Computed values

crystal  case  theory  remark  result
SiO₂(101) (α-cristobalite, 4.9 single silanols/nm²)  band of the C-C stretch of CH2 bonded to C and Si (mixed with the C-C stretch of CH3 bonded to C; rock of CH3 bonded to C; one mode per cell) at the reacting site after the step O-H* + Si(nPr)Cl3 → O-Si(nPr)Cl2* + HCl, 1.6 nm² cell  rev-vdW-DF2  the product may have lower forms  average length of the stretching bonds 1.540 Å
Ru(0001), with a quarter layer of O in hcp hollows (2×2)  band of the Ru-C stretch of CH3 bonded to Ru (one mode per cell) at the reacting site after the step Pt(MeCp)Me3 → Pt(MeCp)Me2* + Me*, 1.0 nm² cell  r2SCAN+rVV10  the product may have lower forms  average length of the stretching bonds 2.141 Å; bond-projected interatomic force constant in Cartesian coordinates 6.8 eV/Å²
amorphous InGaZnO₄ with 6.9 OH/nm²  band of the Ga-O stretch of O bonded to Al, Ga and In (mixed with the Al-O stretch of O bonded to Al, Ga and In; skeletal bend at In bonded to five O; one mode per cell) at the reacting site before the step O-H* + O-AlMe2* → (O)2AlMe* + CH4 (earlier: AlMe3 monomer binds at O-H and loses Me as CH4), 1.2 nm² cell  rev-vdW-DF2  one small patch, and a learned potential made the glass  average length of the stretching bonds 1.828 Å
Si(100)-(2×1):H with one H bonded to each Si of every dimer  band of the Ir-Si stretch of Si bonded to Ir and three Si (mixed with the motion of the slab's own bonds; one mode per cell) at the reacting site after the step Si-H* + Ir(acac)3 → Si-Ir(acac)2* + Hacac, 1.2 nm² cell  r2SCAN+rVV10  the product may have lower forms  average length of the stretching bonds 2.308 Å; bond-projected interatomic force constant in Cartesian coordinates 9.6 eV/Å²
bare Ir(111)  band of the C-H stretch of CH bonded to two C and Pt (2 modes per cell) at the reacting site after the step Pt(MeCp)Me3 → C9H15Pt* + H* (Pt(MeCp)Me3 dissociates at a C-H bond of the ring's methyl), 1.0 nm² cell  PBEsol  the product may have lower forms  average length of the stretching bonds 1.092 Å
amorphous HfO2 with 6.7 OH per nm²  band of the O-H stretch of hydrogen-bonded OH bonded to two Hf (the lower in wavenumber of 2 such; one mode per cell) at the reacting site after the step O-HfCl3* + H2O → O-HfCl2(OH)* + HCl (earlier: HfCl4 binds at O-H and loses Cl as HCl), 1.2 nm² cell  r2SCAN+rVV10  one small patch, and a learned potential made the glass; the product may have lower forms  average length of the stretching bonds 1.024 Å; bond-projected interatomic force constant in Cartesian coordinates 23.6 eV/Å²; dHB(H···O) 1.45 Å
Mo(110) (clean)  band of the antisymmetric C-H stretch of CH3 bonded to three Mo (one mode per cell) at the reacting site after the step GaMe3 → GaMe2* + Me*, 1.1 nm² cell  rev-vdW-DF2  the product may have lower forms  average length of the stretching bonds 1.132 Å
(0001) face of beta-Si₃N₄ carrying 6.0 NH₂ sites and 6.0 NH sites per nm²  band of the symmetric N-H stretch of weakly hydrogen-bonded NH2 bonded to Hf and Si (the lower in wavenumber of 2 such; one mode per cell) at the reacting site before the step N-HfCl(NH2)2* + NH3 → N-Hf(NH2)3* + HCl (earlier: HfCl4 binds at N-H and loses Cl as HCl, then NH3 replaces the grafted group's Cl with NH2, releasing HCl (twice)), 1.5 nm² cell  rev-vdW-DF2  -  average length of the stretching bonds 1.031 Å